{"compound": "HfCl₄/Si(100) adsorption system, bare p(2×2) substrate with buckled dimers", "system": "undissociated, 0.85 molecules/nm²", "method": "r2SCAN+rVV10", "remark": "this method missed its lab check; at best metastable, as a reacted form is lower in r2SCAN+rVV10", "energy of adsorption, negative when adsorption is favorable [eV]": -1.61}
{"compound": "BuNH2 adsorbed on bare Cu(111)", "system": "coverage 1.14 per nm², intact", "method": "rev-vdW-DF2", "remark": "the same calculation in r2SCAN+rVV10 missed its lab check", "energy of adsorption, negative when adsorption is favorable [eV]": -1.02}
{"compound": "Ru(CO)₄ adsorbed on Ru(0001) with an O precoverage of 7.9 nm⁻²", "system": "1.02 nm² of surface per periodic cell", "method": "RPBE//rev-vdW-DF2", "remark": "the same calculation in rev-vdW-DF2 missed its lab check on clean surfaces", "Ead (negative = bound) [eV]": -0.89}
{"compound": "Me2S adsorbed on hydroxylated α-Al2O3(0001), with 15.3 bridging OH per nm²", "system": "undissociated, 0.73 molecules/nm²", "method": "r2SCAN+rVV10 in VASP", "remark": "not checked against measurements", "energy of adsorption, negative when adsorption is favorable [eV]": -0.53}
{"compound": "HfCp2Cl2 adsorbed on bare α-MoO3(010)", "system": "undissociated, 0.77 molecules/nm²", "method": "HSE06-D3//r2SCAN+rVV10", "remark": "not checked against measurements; the gap nearly closes, so it's sensitive to the cell and method", "energy of adsorption, negative when adsorption is favorable [eV]": -0.66}
{"compound": "HBr adsorbed on the clean m-HfO₂(-111) surface", "system": "undissociated, 0.76 molecules/nm²", "method": "RPBE-D3//r2SCAN+rVV10", "remark": "not checked against measurements; at best metastable, as a reacted form is lower in r2SCAN+rVV10", "energy of adsorption, negative when adsorption is favorable [eV]": -0.36}
{"compound": "BuNH2 adsorbed on Mo(110), with half a layer of O in threefold hollows (2×1)", "system": "undissociated, 0.89 molecules/nm²", "method": "r2SCAN+rVV10", "remark": "not checked against measurements", "energy of adsorption, negative when adsorption is favorable [eV]": -1.60}
{"compound": "trisilylamine adsorbed on hydroxylated rutile SnO2(110), with 4.7 terminal OH and 4.7 bridging OH per nm²", "system": "coverage 0.78 per nm², intact", "method": "rev-vdW-DF2//r2SCAN+rVV10", "remark": "not checked against measurements; depends on the slab's thickness; at best metastable, as a reacted form is lower in r2SCAN+rVV10", "energy of adsorption, negative when adsorption is favorable [eV]": -0.44}